Task: estimate the GGA-PBEsol result for WMo9 in P4/mmm.
Answer: heat of formation 0.00 eV per atom

Q: What does HSE give for Ta3VCr2Co2 in I4mm (remark: doubtful: it includes the strain energy of another functional's geometry)?
A: The heat of formation is 0.27 eV per atom.

Task: estimate the SevenNet-0 (machine-learned potential) result for La2Pd6B in P-3m1.
Answer: heat of formation -0.72 eV per atom

Task: estimate the GGA-PBEsol result for Ba2TiSnO6 in Fm-3m.
Answer: heat of formation -2.81 eV per atom

Task: estimate the mBEEF result for NbCrN in P4/nmm (remark: doubtful: it includes the strain energy of another functional's geometry).
Answer: heat of formation -0.72 eV per atom

Q: What does r2SCAN+rVV10 give for CdGa4O7 in C2/c?
A: The heat of formation is -1.98 eV per atom.

Q: What does rVV10 give for U4ReOsAl6 in P-3m1?
A: The heat of formation is -0.29 eV per atom.

Task: estimate the HSE result for Th2Al2C3 in Pnnm (remark: doubtful: it includes the strain energy of another functional's geometry).
Answer: heat of formation -0.45 eV per atom